First-principles data

PBEsol ΔSCF on r2SCAN+rVV10 geometries gives a Co atom (bonded to 4 C, and to Ir of the surface) of intact adsorbed dicobalt hexacarbonyl tert-butylacetylene on bare Ir(111) (coverage 0.63 per nm²) (remark: not checked against measurements; partly dissociated, with a bond stretched by over 18%; at best metastable, as a reacted form is lower; less sure for a transition metal in a compound) a core-level Co 2p3/2 binding-energy shift (relative to Co bonded to 5 C and Co in gaseous CCTBA, after adding the adsorbate-free surface's work function) of -2.41 eV.